First-principles data

hydroxylated bixbyite In2O3(111) with 3.4×10¹⁴ cm⁻² bridging OH groups, reaction OH* + MeSO3H → O3SMe* + H2O (surface group's replacement), lateral cell area of 1.78 nm² / rev-vdW-DF2//r2SCAN+rVV10 (remark: not checked against measurements; a barrierless path may exist; a higher saddle may lie on the way; a lower path may exist; the product isn't quite the equation's; the saddle covers only a later part of the step; the saddle covers only part of the step) / reverse barrier (from the adsorbed products) 0.25 eV
amorphous SiO2 with 4.1×10¹⁴ OH/cm², reaction O-H* + SiMe3(NMe2) → O-SiMe3* + HNMe2 (first ligand exchange), lateral cell area of 1.45 nm² / r2SCAN+rVV10 (remark: this method missed its lab check on barriers; a barrierless path may exist; a higher saddle may lie on the way; one patch of a glass that a learned potential made; the saddle covers only a later part of the step; the saddle covers only part of the step) / reverse barrier (from the adsorbed products) 0.86 eV
bare m-HfO2(-111), reaction Sn(NMe2)4 → Sn(NMe2)3* + NMe2* (dissociative adsorption), lateral cell area of 1.31 nm² / HSE06-D3(BJ)//r2SCAN+rVV10 (remark: r2SCAN+rVV10 missed its lab check on barriers; a higher saddle may lie on the way; a lower path may exist; crowded by its periodic images; the saddle covers only a later part of the step; the saddle covers only part of the step) / reverse barrier 0.14 eV
Si₂Ge-back-bonded Ge dangling bond near the interface of SiO2 with strain-free Si0.75Ge0.25(001), 0.9 Å into the Si0.75Ge0.25 from interface 1, total charge 0, reaction: Ge• + HF → Ge-F + H / HSE06 (remark: one path at one site in one model; the released atom ends up bonded, not free; the products have a lower arrangement; not checked against measurements) / reverse barrier 0.84 eV / reaction energy (final less initial state) 0.55 eV
oxygen vacancy near the interface between Al2O3 and In-terminated InP(001), 1.1 Å into the amorphous Al2O3 from interface 1, the upper cation-terminated (001) face of InP against Al2O3, total charge +1, reaction: H in the O vacancy → the vacancy + H on a nearby anion / r²SCAN (remark: one path at one site in one model; the end is hardly a minimum; the products have a lower arrangement; the end differs between HSE06 and r2SCAN; not checked against measurements) / reverse barrier 0.01 eV / reaction energy (final less initial state) 1.36 eV
InN(0001) surface with spectator H adatoms away from the reaction site, reaction C2H5* + H* → C2H6(g) (recombinative desorption) at two neighbouring top atoms (In-C2H5 and In-H), H-covered to 0.75 monolayer, 1.30 nm² periodic surface cell / rev-vdW-DF2//r2SCAN+rVV10 (remark: r2SCAN+rVV10 missed its lab check on barriers; its electronic state is in doubt) / reverse barrier (from the adsorbed products) 1.62 eV
bare Al(111), reaction MoO2Cl2 → MoOCl2* + O* (dissociative adsorption), 1.10 nm² cell / rev-vdW-DF2//r2SCAN+rVV10 (remark: r2SCAN+rVV10 missed its lab check on barriers; a barrierless path may exist; a higher saddle may lie on the way; a lower path may exist; other bonds change too; the saddle covers only a later part of the step; the saddle covers only part of the step) / reverse barrier 1.13 eV
near-interfacial oxygen vacancy in the Al2O3/Si(001) system, 0.5 Å into the amorphous Al2O3 from interface 2, the lower (001) face of Si against Al2O3, total charge +1, reaction: H in the O vacancy → the vacancy + H on a nearby anion / HSE06 (remark: one path at one site in one model; the products have a lower arrangement; not checked against measurements) / reverse barrier 1.75 eV / reaction energy (final less initial state) -0.25 eV
clean GaAs(111)B-(2×2) surface, reaction Sb(CH3)3(g) → Sb(CH3)2* + CH3* (dissociative adsorption) at two atoms of one trimer (bare As and bare As), lateral cell area of 1.66 nm² / r2SCAN+rVV10 (remark: this method missed its lab check on barriers; a lower path may exist; other bonds change too) / reverse barrier 1.48 eV
clean Au(111), reaction MoO2Cl2 → MoO2Cl* + Cl* (dissociative adsorption), lateral cell area of 1.16 nm² / RPBE//r2SCAN+rVV10 (remark: r2SCAN+rVV10 missed its lab check on barriers; a higher saddle may lie on the way; the saddle covers only a later part of the step; the saddle covers only part of the step) / reverse barrier 0.07 eV
Ge dangling bond with two Ge and one Si back-bond near the SiO2/Si0.25Ge0.75(001) interface, the Si0.25Ge0.75 relaxed, 0.5 Å into the Si0.25Ge0.75 from interface 2, total charge 0, reaction: Ge-H + H2O → Ge-OH + H2 / r2SCAN+rVV10 (remark: one path at one site in one model; the products have a lower arrangement; not checked against measurements) / reverse barrier 1.03 eV / reaction energy (final less initial state) 1.04 eV
ScF3(100) surface at its five-coordinated site, ligand transfer F* + Sn(acac)2 → acac* + SnF(acac), which hands acac to a top Sc atom (originally bonded to 5 F), A = 1.62 nm² per surface cell / RPBE//r2SCAN+rVV10 (remark: r2SCAN+rVV10 missed its lab check on barriers; a higher saddle may lie on the way; a lower path may exist; the saddle covers only a later part of the step; the saddle covers only part of the step) / reverse barrier (from the adsorbed products) 0.19 eV
a Ge dangling bond (backed by two Ge and one O) near the interface of HfO2 on Ge(001), 0.4 Å into the Ge from interface 2, the lower (001) face of Ge against HfO2, total charge 0, reaction: among the atoms of Ge-H + HF, a step that breaks Ge-H, O-Hf, Hf-O, O-H and Hf-F and forms Ge-F, Hf-O and H-H / r2SCAN+rVV10 (remark: one path at one site in one model; a more direct path may be much lower; an end point may not be fully relaxed; may include a change elsewhere in the stack; the climb out of an intermediate well exceeds this barrier; more than one step, with one saddle converged; not checked against measurements) / reverse barrier 0.20 eV
a Si dangling bond (backed by two O and one Si) near the interface of SiO2 on Si(001) (model 2), 0.9 Å into the amorphous SiO2 from interface 1, total charge 0, reaction: Si-H → bare Si + H in a nearby bond / RPBE (remark: one path at one site in one model; the climb out of an intermediate well exceeds this barrier; more than one step, with one saddle converged; the same calculation in HSE06 missed its lab check) / reverse barrier 0.37 eV
vacant O site near the interface of SiO2 on the (001) surface of Si0.5Ge0.5 strained to Si, 5.7 Å into the amorphous SiO2 from interface 1, total charge 0, reaction: Si-Si + HF → Si-F + H-Si / HISS (remark: one path at one site in one model; not checked against measurements) / reverse barrier 4.36 eV
regular network Si-O bond near the interface of a-SiO2 with an a-HfO2 overlayer, 1.3 Å into the amorphous SiO2 from interface 1, total charge 0, reaction: among the atoms of Si-O + HCl, a step that breaks Cl-H and forms O-H and Si-Cl / HSE06 (remark: one path at one site in one model; a more direct path may be much lower; the climb out of an intermediate well exceeds this barrier; more than one step, with one saddle converged; not checked against measurements) / reverse barrier 0.18 eV
three-coordinated Si defect (2 × Si, 1 × O neighbors) near the interface of Si(001) with HfSiO4, 0.7 Å into the Si from interface 1, the upper (001) face of Si against HfSiO4, total charge +1, reaction: Si-H + H in a bond of the channel → bare Si + H2 / r²SCAN (remark: one path at one site in one model; the same calculation in HSE06 missed its lab check) / reverse barrier 0.65 eV
(110) surface of germanium with every outermost atom terminated by a single fluorine atom, etch step (*Ge)GeF3 + H2O(g) → *GeH + GeF3(OH)(g) (H2O breaking the last Ge-Ge back bond; once the site has reacted with 2 F2), 1.36 nm² slab model / r2SCAN+rVV10 (remark: this method missed its lab check on barriers; a higher saddle may lie on the way; may include the relief of strain in an etched pit; other bonds change too; the saddle covers only a later part of the step; the saddle covers only part of the step) / reverse barrier (from the adsorbed products) 0.78 eV
hydroxylated hexagonal La2O3(0001) at a coverage of 10.0 OH per nm², reaction OH* + NH3 → NH2* + H2O (surface group's replacement), lateral cell area of 1.20 nm² / r2SCAN+rVV10 (remark: not checked against measurements; a higher saddle may lie on the way; a lower path may exist; the product isn't quite the equation's; the saddle covers only a later part of the step; the saddle covers only part of the step) / reverse barrier (from the adsorbed products) 0.00 eV
near-interface Ge dangling bond with three O back-bonds at GeO2/Ge(001), 3.7 Å into the amorphous GeO2 from interface 2, total charge 0, reaction: Ge• + H2O → Ge-OH + H / LC-ωPBE (remark: one path at one site in one model; the released atom ends up bonded, not free; not checked against measurements) / reverse barrier 1.62 eV
hydroxylated rutile SnO2(110), with 4.7 terminal OH and 4.7 bridging OH per nm², etch step *Sn + *OH + HBr(g) → *Sn-Br + H2O(g) (HBr turning OH into H2O), 1.29 nm² slab model / r2SCAN+rVV10 (remark: not checked against measurements; a higher saddle may lie on the way; a lower path may exist; sensitive to the slab's thickness; the saddle covers only a later part of the step; the saddle covers only part of the step) / reverse barrier (from the adsorbed products) 0.87 eV
NH2/NH-terminated β-Si3N4(0001) (6.0 NH2 nm⁻², 6.0 NH nm⁻²), reaction N-H* + Cu(acac)2 → N-Cu(acac)* + Hacac (first ligand exchange), lateral cell area of 1.50 nm² / HSE06-D3(BJ)//r2SCAN+rVV10 (remark: r2SCAN+rVV10 missed its lab check on barriers; a higher saddle may lie on the way; the saddle covers only a later part of the step; the saddle covers only part of the step) / reverse barrier (from the adsorbed products) 0.00 eV
Ge(001)-(2×1):H, reaction GeH3SiH3(g) + H* → GeH3* + SiH4(g) (exchange with a surface group; the two bonds swap partners) at a surface Sn atom next to Ge, lateral cell area of 2.56 nm² / r2SCAN+rVV10 (remark: not checked against measurements; the path's product lies well above the lowest) / reverse barrier (from the adsorbed products) 0.91 eV
clean Ru(0001), reaction CoCp2 → Co(C5H5)* + C5H5* (dissociative adsorption), lateral cell area of 1.01 nm² / RPBE//r2SCAN+rVV10 (remark: r2SCAN+rVV10 missed its lab check on barriers; a lower path may exist; its electronic state is in doubt; the saddle may be that of another motion) / reverse barrier 2.31 eV